First-principles data

According to PBE, tetragonal CsKNO8I [I-4m2] (uniaxial strain ε = +1.2% along [110]) has a lattice constant a of 5.852 Å, a lattice constant c of 13.74 Å, a density of 3.112 g/cm³, a mean distance to the nearest neighbour of 1.818 Å, a shortest distance from Cs to its first shell of neighbours of 3.219 Å and a longest distance from Cs to its first shell of neighbours of 3.443 Å.